{"compound": "the reaction RuCp2* → Ru(Cp)* + (Cp)* on Ru(0001) precovered with 7.5 NH per nm²", "system": "1.59 nm² cell", "method": "rev-vdW-DF2", "remark": "the barrier may be too high, as the path starts above the reactants' lowest state; DFT didn't follow the whole path", "transition-state Ru–C bond length for the bond being broken [Å]": 2.30, "abs(ν_imag) at the TS, rigid slab [cm⁻¹]": 21, "net adsorbate charge at the transition state from Bader analysis [e]": 0.01, "E_ZPE(TS) − E_ZPE(IS) [eV]": -0.08}